Within DD-PBE0, H_i in a-In-Ga-Sn-O (In:Ga:Sn = 1:1:1) (Fermi level at the conduction band edge, relative to ½H2) (remark: a learned potential made the glass; not checked against measurements) is found to have a σ(E_f) over sites, q = +1 of 0.28 eV and a std. dev. of ΔEf among defect sites (charge state -1, only hydride sites kept at -1) of 0.33 eV.
F on O's site in amorphous In-Ga-Zn oxide (In:Ga:Zn = 10:1:1) (Fermi level at the conduction band minimum, against ½F2 and ½O2) was studied in HISS (remark: a learned potential made the glass; not checked against measurements; some sites trap no further electrons), where its σ(E_f) over sites, q = +1 equals 0.38 eV.
Within HSE06 (relaxed in HSE06), oxygen vacancy in amorphous Al–Sn–Zn–O (Al:Sn:Zn = 1:2:4) (Fermi level at the conduction band edge, relative to ½O2) (remark: a learned potential made the glass; not checked against measurements) is found to have a σ(E_f) over sites, q = +2 of 0.76 eV and a σ(E_f) over sites, q = 0 of 0.37 eV.
oxygen vacancy in amorphous In–Sc–O (In:Sc = 5:1) (Fermi level at the conduction band edge, relative to ½O2) was studied in r²SCAN (remark: a learned potential made the glass; not checked against measurements; at some sites another trap is over 1 eV lower), where its σ(E_f) over sites, q = 0 equals 0.68 eV.
Within DD-PBE0, oxygen interstitial in low-density a-InGaZnO4 with a density of 5.53 g cm⁻³ (Fermi level at the conduction band edge, relative to ½O2) (remark: a learned potential made the glass; not checked against measurements, and a related check on crystals missed) is found to have a σ(E_f) over sites, q = -2 of 0.39 eV.
interstitial H in amorphous In-Sn oxide (In:Sn = 5:1) (Fermi level at the conduction band minimum, against ½H2) was studied in HISS (remark: a learned potential made the glass; not checked against measurements), where its σ(E_f) over sites, q = +1 equals 0.25 eV and its std. dev. of ΔEf among defect sites (charge state -1, only hydride sites kept at -1) equals 0.44 eV.
Within HSE, a single H substituting for one O in amorphous In–Ti oxide of composition In:Ti = 5:1 (n-type limit (EF at the CBM), references ½O2 and ½H2) (remark: a learned potential made the glass; not checked against measurements; single trapped electrons weren't searched, and may be lower in hybrids; some of its traps are shallow in r2SCAN, and may ionise in a larger cell; at some sites another trap is over 1 eV lower) is found to have a σ(E_f) over sites, q = -1 of 0.76 eV.
Within HISS, an O vacancy in amorphous In-Ga-Sn-Zn oxide (In:Ga:Sn:Zn = 2:1:1:2) (Fermi level at the conduction band edge, relative to ½O2) (remark: a learned potential made the glass; not checked against measurements; some of its traps are shallow in r2SCAN, and may ionise in a larger cell) is found to have a σ(E_f) over sites, q = 0 of 0.47 eV.
O_i in a-In-Ga-Zn-O (In:Ga:Zn = 3:2:1) (Fermi level at the conduction band edge, relative to ½O2) was studied in HSE (remark: a learned potential made the glass; not checked against measurements, and a related check on crystals missed), where its σ(E_f) over sites, q = -2 equals 0.27 eV.
a-Ga-Sn-O (Ga:Sn = 1:1) containing an H_i defect (Fermi level at the conduction band edge, relative to ½H2) was studied in HISS (remark: a learned potential made the glass; not checked against measurements; some of its traps are shallow in r2SCAN, and may ionise in a larger cell), where its σ(E_f) over sites, q = -1 equals 0.41 eV.
H_i in a-In-Al-Zn-O (In:Al:Zn = 3:1:2) (Fermi level at the conduction band edge, relative to ½H2) was studied in r²SCAN (remark: a learned potential made the glass; not checked against measurements; some of its traps are shallow in r2SCAN, and may ionise in a larger cell), where its σ(E_f) over sites, q = -1 equals 0.33 eV.
Within HISS, a single H substituting for one O in amorphous In–Sn oxide of composition In:Sn = 9:1 (n-type limit (EF at the CBM), references ½O2 and ½H2) (remark: a learned potential made the glass; not checked against measurements; some of its traps are shallow in r2SCAN, and may ionise in a larger cell; at some sites another trap is over 1 eV lower) is found to have a σ(E_f) over sites, q = -1 of 1.15 eV.
Within r²SCAN, a-Ga-Zn-O (Ga:Zn = 5:1) containing an Cl_i defect (Fermi level at the conduction band edge, relative to ½Cl2) (remark: a learned potential made the glass; not checked against measurements) is found to have a σ(E_f) over sites, q = -1 of 0.23 eV.
a-In-Zn-O (In:Zn = 2:1) containing an O_i defect (Fermi level at the conduction band edge, relative to ½O2) was studied in DD-PBE0 (remark: a learned potential made the glass; not checked against measurements, and a related check on crystals missed), where its σ(E_f) over sites, q = -2 equals 0.28 eV.